CH3C(CH2)(CH3)N adsorbed on Mo(110) precovered with 23.2 B per nm² (1.12 nm² cell) was studied in rev-vdW-DF2, where its shortest C–B bond length between adsorbate and surface equals 1.62 Å, its shortest N–B bond length between adsorbate and surface equals 1.42 Å, its shortest N–Mo bond length between adsorbate and surface equals 2.25 Å, its r<sub>max</sub>(C–C), adsorbate-internal bonds equals 1.55 Å and its C–N bond length in the adsorbate equals 1.50 Å.